PBEsol predicts that a Zn dopant on an Al site (Zn_Al) in Sr2FeAlO6 (No. 123) (on 1 of 4 sublattice sites) has a maximum local spin moment of 2.350 μB.
r2SCAN gives the (001) surface of UGeO4 (I41/a) (11.0 Å film) a maximum local spin moment of 2.004 μB.
r2SCAN gives the (100) surface of RbMnP (P4/nmm) (13.4 Å film) a maximum local spin moment of 2.980 μB.
r2SCAN gives the RbCrSe2(11-20) surface (No. 164) (film 5.7 angstroms in thickness) a maximum local spin moment of 3.386 μB.
r2SCAN predicts that a Nb dopant on a Ti site (Nb_Ti) in ordered Zr0.75Ti0.25O2 (No. 215) (on 1 of 4 sublattice sites) (remark: doubtful: the run may have ended in a false, metastable or unconverged electronic or spin state) has a maximum local spin moment of 0.494 μB.
HSE06 gives the Ba2CrO3F(100) surface (No. 129) (film 7.9 angstroms in thickness) a maximum local spin moment of 2.518 μB.
r2SCAN predicts that a neutral Ni antisite on the As site (Ni_As) in Rb2NiAs2 (No. 63) (30-atom supercell) has a maximum local spin moment of 0.689 μB.
LDA gives FeIr3 (No. 221) (remark: doubtful) a maximum local spin moment of 0.026 μB.
PBEsol+SOC predicts that MgNi3F8 (R-3m) has a maximum local spin moment of 1.658 μB and a magnitude of the largest atomic orbital magnetic moment of 0.167 μB.
LDA gives a 2D form of MnSnS4 (remark: doubtful: the moment doesn't fit the electron count, so bands are partly filled on this k-mesh) a maximum local spin moment of 3.124 μB.
MS0 gives A-site-ordered perovskite CaCu3Mn4O12 (remark: doubtful: the moment doesn't fit the electron count, so bands are partly filled on this k-mesh) a maximum local spin moment of 2.656 μB.
HSEsol gives the (010) surface of BaMo2F8 (Immm) (4.2 Å film) (remark: not the ground state) a maximum local spin moment of 1.947 μB.